Computed values

| Compound | Space group | Case | Method | Remark | Result |
|---|---|---|---|---|---|
| CsAgRuBr$_5$Cl | #1 | - | TASK | - | magnetic moment per atom 0.22 μB per atom |
| BaNiGe2 | R-3m | - | MACE-MPA-0 (machine-learned potential) | - | bulk elastic modulus 62 GPa |
| Al2CO | I-42d | (110) surface, 6.2 Å film | DFT-LDA | doubtful: it includes the strain energy of another functional's geometry | surface energy per unit area 2.16 J m-2 |
| Ru-Ir-Co compound Ru$_2$IrCo | #187 | (11-20) surface, 4.0 Å film | r2SCAN meta-GGA | - | work function Φ 4.56 eV |
| Ta-Ir-Rh-Co compound TaIrRhCo | #2 | - | r2SCAN meta-GGA | - | bulk elastic modulus 299 GPa |
| Pb$_4$AsSbBr$_2$ | #10 | Te at the Br position (TeBr) (site 2 of 2), 1 in 8 | r2SCAN meta-GGA | - | lattice parameter a 7.769 Å; lattice constant b 4.458 Å; cell parameter along the c axis 7.950 Å; average distance from the impurity site to the 6 nearest atoms 3.233 Å; ΔV$_{atom}$/V$_{atom}$ 0.108 % |
| Na3NbS2Se2 | Fmm2 | Sb substituting for Se, 1 in 8 | DFT (PBEsol) | - | total magnetization of the cell 1 μ_B; highest spin moment of any atom 0.305 μ_B |
| In$_2$Se (indium selenide) | #194 | (0001) surface, 16.9 Å film | r2SCAN-L | doubtful: it includes the strain energy of another functional's geometry | surface energy per unit area 0.14 J m-2 |
| Zn$_{10}$S$_2$TeSe$_7$ | #5 | middle pair | r2SCAN meta-GGA | doubtful: the cell, or its vacuum, may be too small for this result | binding energy E$_b$ of the defect pair (negative for attraction) -0.022 eV |
| Ga$_4$PSb$_3$ | #215 | - | DFT (PBEsol) | - | average volume per atom 26.2 Å^3/atom |
| RbMgRhCl$_6$ (rubidium magnesium rhodium chloride) | #149 | - | DFT (PBEsol) | - | elastic modulus C$_{33}$ 23.54 GPa; elastic modulus C$_{44}$ 7.09 GPa; isotropic Poisson ratio (VRH) 0.304; polycrystalline longitudinal sound velocity 3.351 km/s; isotropic aggregate V$_S$ 1.779 km/s; Debye temperature from elastic wave velocities 195.8 K |
| (100) Sr$_4$BiTe$_2$Br surface | #139 | 16.4 Å film | DFT (PBEsol) | - | CBM depth below vacuum 2.71 eV |
| Ba2Au | I4/mmm | Sr substituting for Ba, 1 in 18 | HSE06 hybrid DFT | - | N(E) within ~0.4 eV of E$_F$ 0.805 states/eV per atom |
| Pt3Pd2 | I4/mmm | - | EAM (force field) | - | elastic modulus C$_{44}$ 81.87 GPa; isotropic Poisson ratio (VRH) 0.391; polycrystalline longitudinal sound velocity 4.460 km/s; isotropic aggregate V$_S$ 1.887 km/s; Debye temperature from elastic wave velocities 258.5 K |
| Ti-Nb-W-Co compound Ti$_2$NbWCo$_2$ | #139 | - | HSEsol | doubtful: it includes the strain energy of another functional's geometry | mixing enthalpy with respect to P4/mmm Ti$_3$WCo$_2$ and P4/mmm Nb$_3$WCo$_2$ 107.1 meV atom⁻¹ |
| Ta$_3$Ti$_2$V$_2$C$_7$ (tantalum titanium vanadium carbide) | #166 | - | DFT (PBEsol) | - | N(E) within ~0.4 eV of E$_F$ 0.354 states/eV per atom |
| Hf$_3$SnS$_8$ (hafnium tin sulfide) | #10 | La at the Hf position (LaHf) (site 1 of 2), 1 in 6 | rVV10 | - | substitution energy 0.72 eV |
| Hf-Fe-Ga compound Hf$_4$FeGa | #124 | - | MACE-MPA-0 (machine-learned potential) | - | average volume per atom 19.2 Å^3/atom |
| Co2ZnB | P21/m | - | r2SCAN meta-GGA | - | N(E) within ~0.4 eV of E$_F$ 0.694 states/eV per atom |
| PbCl$_2$F | #139 | - | GLLB-SC | - | directional harmonic mean hole mass ⟨1/m$_h$*⟩⁻¹ 0.569 m_0 |
| Ba$_2$AgZn$_4$Ge$_3$ (barium silver zinc germanide) | #115 | neutral vacant Zn site (VZn) (site 2 of 3), 40-atom cell | r2SCAN meta-GGA | - | mean radial displacement of the defect's first coordination shell (positive outward) 0.044 Å; largest atomic shift in the host crystal 0.069 Å |
| (100) BaCaAsF surface | #129 | 9.4 Å film | HSE06 hybrid DFT | - | CBM depth below vacuum 1.78 eV |
| Ti-Ga compound Ti$_2$Ga$_3$ | #83 | (100) surface, 9.3 Å film | DFT (PBEsol) | - | calculated energy band gap 0.00 eV |
| Ti-Co-Pd compound Ti$_3$CoPd$_2$ | #123 | neutral vacant Pd site (VPd), 24-atom cell, from the pure elements | DFT (PBEsol) | - | E$_{form}$ 2.73 eV |
| AgSn$_2$Sb (silver tin antimonide) | #166 | (11-20) surface, 4.2 Å film | SCAN+rVV10 | doubtful: it includes the strain energy of another functional's geometry | surface energy per unit area 0.56 J m-2 |
| Sc$_4$C$_2$F | #166 | - | HSE06 hybrid DFT | - | N(E) within ~0.2 eV of E$_F$ 0.436 states/eV per atom |
| Sc-In compound Sc$_3$In$_5$ | #65 | neutral vacant In site (VIn) (site 1 of 3), 32-atom cell, Sc-rich | r2SCAN+SOC | - | E$_{form}$ 0.15 eV |
| TiSn$_2$S$_4$Te$_2$ | #8 | - | HSE06+D3(BJ) | - | average volume per atom 24.5 Å^3/atom |
| delafossite AgInO$_2$ | #166 | Ir at the In position (IrIn), 1 in 7 | HSE06 hybrid DFT | - | calculated E$_{gap}$ (HOMO-LUMO) 0.972 eV |
| CuMnBiSe3 | P21/m | (010) surface, 7.8 Å film | HISS | not the ground state; doubtful: it includes the strain energy of another functional's geometry | surface energy per unit area 0.14 J m-2 |
| KInBr$_3$ (potassium indium bromide) | #147 | Ca at the K position (CaK) (9-fold site), 1 in 8 | DFT-LDA | doubtful: it includes the strain energy of another functional's geometry | substitution energy -0.32 eV |
| NiAs-type BaO | - | Lu at the Ba position (LuBa), 6.25% Lu | vdW-DF-cx | doubtful | total magnetization of the cell 0.407 μ_B; highest spin moment of any atom 0.027 μ_B |